DFT results

- the reaction W((CH3)3CN)2(N(CH3)2)2* → W((CH3)3CN)2(N(CH3)2)* + N(CH3)2* on W(110): rev-vdW-DF2 (remark: this method missed its lab check) activation energy (Ea) relative to the adsorbed reactant state 0.19 eV, ETS relative to the gas-phase reactant -4.38 eV